intermetallic Zr₄RhAg [No. 65]
functional: r²SCAN
calculated density: 7.896 g/cm³
average nearest-neighbour interatomic distance: 2.910 Å
a-axis length: 4.717 Å
b lattice parameter: 10.90 Å
c lattice constant: 4.708 Å
average nearest-neighbor distance around Ag (CN = 8): 2.912 Å